First-principles data

β-Si3N4(0001) with NH2 and NH coverages of 6.0 and 6.0 nm⁻², etch step (*N)2(*NH)Sn(NH2) + HF(g) → (*N)2(*NH)SnF + NH3(g) (HF replacing NH2; Sn in place of the reacting Si atom), 1.50 nm² surface cell by r2SCAN+rVV10 -> highest occupied level of the slab (before the step, relative to vacuum) -4.24 eV, lowest unoccupied level of the slab (before the step, relative to vacuum) -0.70 eV, highest occupied level of the slab (after the step, with any gaseous product gone, relative to vacuum) -4.55 eV, lowest unoccupied level of the slab (after the step, with any gaseous product gone, relative to vacuum) -0.93 eV
initially bare monoclinic HfO2(-111), after replacing 3.1 O per nm² by 2 F each, 1.31 nm² cell by HSE06//r2SCAN+rVV10 -> highest occupied level of the slab (relative to vacuum) -8.12 eV, lowest unoccupied level of the slab (relative to vacuum) -2.53 eV